| Compound | Space group | System | Functional | Remark | Result |
|---|---|---|---|---|---|
| CaMg₂As₂ | P3̄m1, no. 164 | under biaxial strain of +1.6% in the (0001) plane | PBE+D4 | doubtful: the cell isn't fully relaxed | lowest zone-center optical phonon frequency (negative if imaginary) 100.8 1/cm |
| CaPbTi₂O₅Se | Amm2, no. 38 | - | SevenNet-l3i5 (machine-learned potential) | - | lowest zone-center optical phonon frequency (negative if imaginary) 42.98 1/cm |
| Ag₂VNbO₆ | R3, no. 146 | - | PET-OMat-S (machine-learned potential) | - | lowest zone-center optical phonon frequency (negative if imaginary) 67.77 1/cm |
| InGaO₃ | R3̄, no. 148 | - | PBEsol | - | lowest zone-center optical phonon frequency (negative if imaginary) 131.8 1/cm; relative permittivity ε_r (electronic contribution, averaged over directions) 4.776; directionally averaged long-wavelength refractive index 2.185 |